Simulation summary

Q: What does r²SCAN give for the V_Ni–I complex in NiSi (Pnma) (I next to 5 Ni and 4 Si, one Si atom moved from its own site to a site of Ni) (remark: not checked against measurements; the lowest interstitial has a host atom off its site, which may take a high barrier to reach; the small cell strains the interstitial, raising its energy)?
A: The vacancy trapping energy of interstitial iodine neglecting zero-point energy (positive when trapping is favorable) is 2.21 eV and the binding energy E_b between the vacancy and the I interstitial (zero-point vibrations included, positive if binding is favourable) is 2.21 eV.

Q: What does RPBE on rescaled r2SCAN geometries give for the V_Ir–I complex in IrSi (Pnma) (I next to 6 Si and 4 Ir) (remark: not checked against measurements; the lowest interstitial has a host atom off its site, which may take a high barrier to reach; the small cell strains the interstitial, raising its energy)?
A: The vacancy trapping energy of interstitial iodine neglecting zero-point energy (positive when trapping is favorable) is 2.16 eV and the vacancy trap binding energy for the iodine interstitial (attraction positive, r2SCAN ZPVE included) is 2.16 eV.

Task: estimate the PBEsol on rescaled r2SCAN geometries result for I trapped at a vacancy of N in TaN (P-6m2) (I next to 6 Ta and 8 N) (remark: not checked against measurements; the small cell strains the interstitial, raising its energy; the small cell strains the trapped impurity, raising its energy).
Answer: vacancy trapping energy of interstitial iodine neglecting zero-point energy (positive when trapping is favorable) 8.33 eV and vacancy trap binding energy for the iodine interstitial (attraction positive, r2SCAN ZPVE included) 8.33 eV